Calculated properties

crystal, space group, system, theory, result
GeSn2Zn3O6, P4mm, at 3 GPa, DFT-LDA, harmonic average of the effective mass of holes over crystal directions 0.905 m_e
Hg2Cs2Br2I3Cl, Pm, +0.8% uniaxial strain along [001], r2SCAN meta-GGA, unit-cell parameter a 8.065 Å; b-axis lattice constant 6.778 Å; c 8.809 Å; calculated density 4.526 g cm⁻³; average distance from each atom to its closest neighbor 2.825 Å; minimum first-shell distance around I 2.743 Å